First-principles data

At the HSE level, GaAl4AsSb4 (space group R3m, rhombohedral) shows a computed largest energy gap near the Fermi level of 0.472 eV and a computed gap between the highest occupied and lowest unoccupied levels of 0.472 eV.
According to SG4, a neutral tin-site vacancy (V_Sn) (site 1 of 2) in La-Co-Sn compound La9Co2Sn3 (space group P-3m1, trigonal) (28 atoms per supercell, pure elements as reference) (remark: doubtful: it includes the strain energy of another functional's geometry) has a defect formation energy of 3.72 eV.
At the r²SCAN level, a neutral Ga vacancy (site 2 of 5) in InGa5N5Sb (space group P3m1) (36-atom cell) shows a N(E) within ~0.4 eV of E_F of 0.107 states/eV per atom.
According to r²SCAN, a neutral boron-site vacancy (V_B) (next to 3 As and 1 Sb) in B6P2AsSb3 (space group P3m1, trigonal) (48-atom host supercell) has a mean radial displacement of the defect's first coordination shell (positive outward) of 0.008 Å and a maximum host-atom displacement Δr_max of 0.115 Å.
According to GGA-PBEsol, a neutral Pt-on-Ga antisite (5-fold site) in La2Pt4Ga3Si (space group P-4m2) (30-atom cell) has a N(E) within ~0.4 eV of E_F of 0.560 states/eV per atom.
According to rSCAN, the Pt-Sn-Pb compound Pt6SnPb (space group P4/mmm, tetragonal) has a N(E) within ~0.4 eV of E_F of 0.321 states/eV per atom.
At the r2SCAN+SOC level, the (100) surface of Hf2IrSi2 (space group P4/mbm) (12.4 Å film) (remark: doubtful: it includes the strain energy of another functional's geometry) shows a surface energy of 2.14 J m-2.
According to HSE, a (1 1 0)-oriented surface of Ba-Sr-Mg compound Ba5Sr4Mg (space group P4/mmm, tetragonal) (9.2 Å thick film) (remark: doubtful) has a N(E) within ~0.2 eV of E_F of 1.179 states/eV per atom.